Calculated properties

When the (10-13) surface of ThCu2P2 (P-3m1) is calculated with r²SCAN, the E_surf is 0.80 J/m2. We ran r²SCAN+rVV10 on Sn2Ba(01-11) (P-3m1, trigonal) and found that its E_surf is 0.60 J/m2. When LaAg3S3 (R-3) (carriers: electrons) is calculated with HSE06 with spin-orbit coupling where it matters, over all directions, the electron band mass is 0.28 mₑ. When SrBrCl (Pnma, orthorhombic) is calculated with r²SCAN, the bulk elastic modulus is 38 GPa. When Bi5PS6(20-1) (C2/m, monoclinic) is calculated with r²SCAN, the E_surf is 0.25 J/m2. We ran the study of a defect (r²SCAN, against HSE06's band edges) on interstitial Cl in HgAg2SiTe4 (I-42m, tetragonal) and found that its E_form (mid-gap Fermi level, growth conditions favoring the defect) is 1.58 eV and its interstitial formation energy at mid-gap (elemental reference) is -0.15 eV. When GaZnAgS3 (I-42d, tetragonal) is calculated with HSE06+D3, the net spin moment is 0.00 μB/atom. We ran r²SCAN on Zn2Ca(10-10) (P6_3/mmc, hexagonal) and found that its work function φ is 2.82 eV. We ran r²SCAN+rVV10 on ZnCu3Mg2 (R-3m, rhombohedral) and found that its D_calc is 5.90 g/cc, its ΔE vs. competing phases is -6 meV/atom, its E_coh per atom is 3.11 eV per atom and its total DOS at the Fermi energy is 0.37 per eV per atom. We ran r²SCAN on PtHfCa (P4/nmm, tetragonal) and found that its bulk elastic modulus is 74 GPa. We ran HSE06 on Ni36Zn3CuO40 (P-1, triclinic) (remark: the magnetic order is undecided) and found that its net spin moment is 0.09 μB/atom. We ran r²SCAN on Nb4ON3 (I4/mmm, tetragonal) and found that its calculated band gap E_g is 0.00 eV.